First-principles data

crystal; symmetry; case; method; direction-averaged surface stress (tensile positive) [N/m]
hexagonal cadmium telluride(11-20); -; CdTe-terminated, with CdTe beneath; r²SCAN+rVV10; 0.3
CdZnS2; Pmc21; (010) surface, ending in CdS over Zn; r2SCAN; 0.1
1T-NiTe2; P-3m1; (01-11) surface, ending in Te over Ni; r²SCAN+rVV10; 0.2
La2Ni5B4(110); C2/m; B-terminated, with Ni beneath; r2SCAN; 2.1